First-principles data

* HfZrTiN3 in Imm2: PBEsol lattice constant a 3.137 Å, lattice constant b 4.437 Å, lattice constant c 9.399 Å